First-principles data

With r2SCAN+rVV10, we obtain for a (102)-oriented ordered CdSe0.5S0.5 surface (I-42d) (top layer Cd2SeS, then Cd2SeS, from the bulk band edges) an ionization energy of 6.14 eV.

With HSE, we obtain for the S-C pair (S_N–C_Ga) in GaN (gallium mononitride) (remark: the host may rearrange around C_Ga–S_N(0); shallow levels aren't counted) a lowest stable charge of 0 e.